DFT results

With DD-r2SCANH+SOC, we obtain for a neutral Ga antisite on the Al site (site 2 of 3) in monoclinic ScGa4Al3N8 [Cm] (supercell size: 32 atoms) a calculated largest energy gap near the Fermi level of 4.455 eV and a calculated ε(lowest unoccupied) − ε(highest occupied) of 4.455 eV. In the lab, AgGaO2 (R-3m) shows a band gap of 2.4 eV (α). With GW (G₀W₀@r2SCAN), we obtain for delafossite AgGaO2 [R-3m] a calculated largest energy gap near the Fermi level of 2.081 eV and a calculated ε(lowest unoccupied) − ε(highest occupied) of 2.081 eV.